Computed values

1. bare β-Si3N4(0001), reaction Ti(NMe2)4 → Ti(NMe2)3* + NMe2* (dissociative adsorption), cell area 1.50 nm²: rev-vdW-DF2//r2SCAN+rVV10 (remark: r2SCAN+rVV10 missed its lab check on barriers; a lower path may exist; other bonds change too) energy barrier in the reverse direction 1.86 eV
2. protolytic elimination of HCl from MoO(NH2)Cl3 + NH3 to form MoO(NH2)2Cl2 in the gas phase: r2SCAN-D4//ωB97X-D3(BJ) (remark: the same calculation in ωB97M-V missed its lab check on transition metals' reaction enthalpies) reaction enthalpy ΔH_r (298 K) 20.7 kJ/mol
3. an N dangling bond (backed by two Al and one Ga) with Se in place of the N near the interface of SiO2 on the polar faces of Al0.25Ga0.75N, 1.0 Å into the Al0.25Ga0.75N from interface 2, the N face, (000-1), of Al0.25Ga0.75N against SiO2: HISS (remark: one site in one model; not checked against measurements) passivation reaction energy (negative if exothermic) exchanging atoms with trigonal Se and N2 molecules (Fermi level at mid-gap of Al0.25Ga0.75N) -0.30 eV
4. cyclo[CH2CH2CH2CH2CH]* on Si-terminated Mo5Si3(110): optB88-vdW//rev-vdW-DF2 (remark: the same calculation in rev-vdW-DF2 missed its lab check) formation energy w.r.t. CH4(g) + H2(g) 3.27 eV
5. the aqueous conversion of [Cr(C2H4NO2)(OH)(H2O)3]⁺ (octahedral, quartet, ligand bound by 1 amine N and 1 carboxyl O) to [Cr(C2H5NO2)(OH)2(H2O)3]⁺ (octahedral, quartet, ligand bound by 1 carboxyl O, protonated at amine N), balanced by liquid water; ligand, in any protonation state: glycinate: PBE0-D3(BJ)/SMD//B3LYP-D4 with no outer waters (remark: not checked against measurements) standard Gibbs energy change at 25 °C 30.6 kJ/mol
6. zircon-type hafnium silicate, phosphorus-yttrium pair (P_Si–Y_Hf), charge +1, spin 1/2, about Cs symmetry, nucleus: Hf with 8 O at 2.05 to 2.27 Å, 2.25 Å from the atom with the most spin: DD-PBE0 on HSE06 geometries Voronoi spin population of the atom -0.009 electrons
7. HfO2 in Pca21, Y on Hf's site next to Zr on Hf's site, charge 0, spin 1/2, about C1 symmetry, nucleus: Hf with 7 O at 2.03 to 2.25 Å, 2.25 Å from the atom with the most spin: PBEsol on HSE06 geometries (remark: the electron may be partly the host's own; the isotropic part lacks core polarization) ¹⁷⁷Hf Fermi contact hyperfine interaction -7.48 MHz, ¹⁷⁷Hf anisotropic hyperfine parameter b (A∥ = a + 2b) 0.42 MHz
8. InAs (F-43m) with Al on 1.56% of the In sites (2.8×10²⁰ cm⁻³), periodic array of neutral dopants, at the undoped r2SCAN+rVV10 lattice, no spin-orbit coupling: TASK on r2SCAN geometries (remark: not checked against measurements) number of free carriers each dopant contributes to the host bands 0.00
9. formation of SiH3* and Cl* from SiH3Cl* on the Co/Si-terminated CoSi(100) slab with CO preadsorbed at a surface density of 3.4 nm⁻², supercell area of 1.17 nm²: harmonic transition-state theory on rev-vdW-DF2 (remark: this method missed its lab check on clean surfaces' barriers; it may split as it lands; the barrier may be too high, as the path starts above the reactants' lowest state) lg(k_fwd/s⁻¹) at 200 °C 7.5, lg(k_fwd/s⁻¹) at 300 °C 8.4, lg(k_fwd/s⁻¹) at 400 °C 9.1
10. SiHCl3 adsorbate on the Si-terminated (111) surface of CoSi2 precovered with 4.0 C₅H₅ per nm², supercell area of 1.49 nm²: optB88-vdW//rev-vdW-DF2 (remark: the same calculation in rev-vdW-DF2 missed its lab check on clean surfaces; the layer has a lower arrangement that the search missed) surface binding energy of the adsorbate, E_b (negative if bound) -0.60 eV
11. h-boron nitride, beryllium-silicon pair (Be_B–Si_B), at the measured lattice, charge 0, atom: Be with 3 N at 1.54 to 1.56 Å, part of the defect: HSE06 ΔSCF on r2SCAN geometries (remark: such values missed their lab check, which had only other elements) ΔE_B(Be 1s) relative to Be_B (q = -1) 1.21 eV
12. attack of the F⁻ ion on Si(SiH3)3–Br (a cluster mimicking halogen-etched silicon) with Si–Br bond cleavage under aqueous conditions, associative pathway, 3 additional explicit waters, etchant concentration 1 mol/L: ωB97M-V/SMD//B3LYP-D4 (remark: this method missed its lab check; rough, as its top isn't a saddle) gas-phase electronic component of the free-energy barrier at 25 °C -68.5 kJ/mol, continuum solvation correction ΔΔG_solv to the free-energy barrier at 25 °C 41.9 kJ/mol, contribution of the zero-point energy change to the free energy of activation at 25 °C 6.9 kJ/mol, ΔH‡_thermal (25 °C, excl. ZPE) 0.2 kJ/mol, −TΔS contribution to ΔG‡ at 25 °C 55.1 kJ/mol
13. system of one Ne atom and an unsupported 1H-WSe2 monolayer with one vacant Se site in its upper face: RPBE-D3(0) on r2SCAN+rVV10 geometries (remark: r2SCAN+rVV10 missed its lab check on the few such cases measured; bonds of the sheet break open; new bonds form within the sheet; partly strain, at r2SCAN+rVV10's lattice constant) E_TS − E_sheet − E_gas for permeation 7.40 eV, penetration barrier from the upper-side physisorption minimum 7.46 eV, barrier E_b from the well in the pore to the highest-energy point of the transit 4.41 eV
14. the reaction chd* → cyclo[CH2CHCHCHCHCH]* + H* on Mo(110) precovered with 5.3 Br per nm², 1.12 nm² cell, chd: 1,3-cyclohexadiene: harmonic transition-state theory on r2SCAN+rVV10//rev-vdW-DF2 (remark: the same calculation in rev-vdW-DF2 missed its lab check on clean surfaces' barriers; the layer rearranges into a higher form than its reference, and a lower one may exist; may be too fast, as any rise to the separated fragments isn't counted) lg(k_fwd/s⁻¹) at 200 °C 11.6, lg(k_fwd/s⁻¹) at 300 °C 11.9, lg(k_fwd/s⁻¹) at 400 °C 12.1
15. the aqueous cleavage of the Si-O bond of Si(CH2Cl)(CH3)2-OSiH3 (a cluster model of a silylated oxide or low-k film) by HF, 3 further explicit waters, etchant at 1 mol/L, associative path: B3LYP-D4/C-PCM (remark: this method missed its lab check) Gibbs free energy increase at 25 °C between the two points that define the ωB97M-V barrier 112.9 kJ/mol
16. amorphous InGaO_x (In/Ga = 1/2), O atom (bonded to 2 In and 2 Ga; 3.81 Å from the defect) at interstitial H (charge -1; as a hydroxyl; nearest metals Ga at 2.4 Å, In at 2.8 Å, Ga at 2.9 Å, Ga at 3.1 Å and Ga at 3.4 Å): r2SCAN meta-GGA (remark: not checked against measurements; a learned potential made the glass; metals trap two of the electrons, and in HSE06 such forms are almost never as stable as charge +1; without the cell's charged background, about 0.2 eV higher per unit of positive charge; with the core hole its sign may differ) initial-state O 1s core-level binding energy shift relative to the O average in the defect-free film 0.22 eV, defect-induced initial-state shift in the O 1s binding energy of the same atom 0.04 eV